Simulation summary

CaScAl3O7 in P-1 was studied in a calculation of effective masses (r2SCAN on HSE06's structure, without spin-orbit coupling), where its energy separation between the VBM and the opposite-spin valence band edge equals 0.00 eV.